First-principles data

Task: estimate the PBE+D3(BJ) result for a neutral P-on-As antisite (site 2 of 3) in In8PAs7 in R3 (32-atom cell, from the pure elements) (remark: doubtful: it includes the strain energy of another functional's geometry).
Answer: E_form 0.1 eV

Q: What does r2SCAN+D3(BJ)-ATM give for a neutral vacancy on the Se sublattice (site 1 of 5) in Al6Se5S in Cm (36 atoms per supercell, pure elements as reference) (remark: doubtful: it includes the strain energy of another functional's geometry)?
A: The E_form is 3.5 eV.

Task: estimate the SCAN result for a neutral vacancy on the C sublattice (site 3 of 3) in Pb2Si3C5 in C2 (30 atoms per supercell, pure elements as reference) (remark: doubtful: it includes the strain energy of another functional's geometry).
Answer: E_form 1.4 eV

Task: estimate the MACE-MPA-0 (machine-learned potential) result for a neutral La-on-Ce antisite in CeLaSb2Te2 in P4mm (24-atom cell, from the pure elements).
Answer: E_form -0.4 eV